First-principles data

At the r²SCAN level, ZrNbRu2Si2 (Pm, no. 6) (under 6 GPa) shows a density of states within about 0.4 eV of the Fermi level of 0.559 states/eV per atom.
At the r²SCAN level, HfNbVIrO8 (Pmmm) shows a density of states within about 0.4 eV of the Fermi level of 0.318 states/eV per atom, a spin polarisation near the Fermi level of 50.59 % and a largest spin moment on one atom of 1.085 μB.